According to one-shot HSE06 on r2SCAN+rVV10 orbitals and geometries, a polar o-phase (Pca21) HfO2 (101) film with 8 layers of metal ions and vacuum on both sides (polar axis [001], positive face: F⁻ added, negative face: O → F, 1 each per 36 Å²) (remark: not checked against measurements; the bare film is only metastable) has a per-pair energy of placing charges on the bare film's surfaces by reaction with HF and elimination of H2O (negative means energetically favourable) of -4.099 eV and an IP − IP_bare (each from the bulk valence band edge and averaged over both faces) of 0.61 eV.